Calculated properties

When orthorhombic CaCdB4H16 (No. 35) is calculated with PET-OMat-S (machine-learned potential) (remark: without LO-TO splitting), the top zone-centre optical mode is 2465 cm-1.